First-principles data

Compound & Symmetry & Case & Theory & Ionization potential [eV] \\
\hline
Cs2SiH6 & P-3m1 & (11-20) surface, 11.5 Å film & DFT-LDA & 3.81 \\